Calculations on C16H20O2P2 [P21/c] with r2SCAN+rVV10 shifted to the HSE06 gap yield a direct absorption onset at α = 1 μm⁻¹ of 3.49 eV, a calculated onset energy in excess of the band gap E_g of 0.08 eV, a direct absorption onset at α = 10 μm⁻¹ of 3.49 eV, a 589 nm absorption coefficient due to k-conserving transitions of 0.00 per μm and a limiting efficiency of a 0.5-micrometre-thick solar cell based on the direct absorption spectrum of 1.2 %.

Calculations on Li2VWO6 [No. 1] with r2SCAN+U shifted to the HSE06 gap yield a direct absorption onset at α = 1 μm⁻¹ of 2.87 eV, a calculated onset energy in excess of the band gap E_g of 0.13 eV, a direct absorption onset at α = 10 μm⁻¹ of 3.72 eV, a 589 nm absorption coefficient due to k-conserving transitions of 0.00 per μm and a limiting efficiency of a 0.5-micrometre-thick solar cell based on the direct absorption spectrum of 5.4 %.